First-principles data

- MgCdTe2 (space group Pmc21): r2SCAN and r2SCAN+rVV10 (remark: signs depend on the cell's orientation) r33 Pockels coefficient 3.83 pm/V, r23 Pockels coefficient -1.96 pm/V, r51 Pockels coefficient -1.78 pm/V, r13 Pockels coefficient -1.73 pm/V, r42 Pockels coefficient -1.67 pm/V
- novgorodovaite (Ca₂(C₂O₄)Cl₂·2H₂O), CB electrons: HSE06+SOC largest ratio of power factor to scattering time at 300 K 9.5 ×10¹⁰ W/(m K² s), largest ratio of power factor to scattering time at 600 K 14 ×10¹⁰ W/(m K² s), largest ratio of power factor to scattering time at 900 K 13 ×10¹⁰ W/(m K² s)